Compound	Space group	System	Theory	Remark	Result
polar Pca2₁ phase of HfO2 doped with N on 3.12% of anion sites and compensated by vacancies on 1.56% of O sites	-	Hf32O61N2 cell, single-domain (001) film at 0% equibiaxial strain, index 1 for the long axis and 3 for the direction of polarization with respect to fluorite	r²SCAN+rVV10	not checked against measurements	elastic modulus C11 412 GPa; elastic modulus C22 413 GPa; elastic modulus C33 417 GPa; elastic modulus C23 138 GPa; elastic modulus C13 123 GPa; elastic modulus C12 160 GPa
titanium monoaluminide (TiAl)	P4/mmm, tetragonal	CuAu-type (L1_0) structure, tension along [001] under constant 2 GPa triaxial (hydrostatic) tension, other stress components relaxed, stress and strain taken from the hydrostatic reference	r²SCAN	past the first instability in r2SCAN	ΔV/V_0 at 5% tensile strain 2.1 %; ΔV/V_0 at 7.5% tensile strain 3.1 %; ΔV/V_0 at 10% tensile strain 4.2 %; ΔV/V_0 at 12.5% tensile strain 5.3 %; ΔV/V_0 at 15% tensile strain 6.7 %; ΔV/V_0 at 17.5% tensile strain 8.4 %